Computed values

We ran rev-vdW-DF2 on MoN(CO) adsorbed on the Mo(110) surface and found that its shortest bond from adsorbate Mo to surface Mo is 2.49 Å, its shortest bond from adsorbate C to surface Mo is 1.97 Å, its shortest bond from adsorbate N to surface Mo is 2.07 Å, its Mo-C bond length within the adsorbate is 2.22 Å, its Mo-O bond length within the adsorbate is 2.21 Å and its C-O bond length within the adsorbate is 1.23 Å.
We ran rev-vdW-DF2 on surface-bound Mo(HF)NF on (001)-oriented, Mo/N-terminated beta-phase Mo2N (remark: some starts fell apart, so it may be short-lived) and found that its shortest bond from adsorbate Mo to surface Mo is 2.46 Å, its shortest bond from adsorbate F to surface Mo is 2.17 Å, its shortest bond from adsorbate N to surface Mo is 2.08 Å, its longest Mo-F bond length within the adsorbate is 2.30 Å, its F-H bond length within the adsorbate is 1.01 Å and its Mo-N bond length within the adsorbate is 1.80 Å.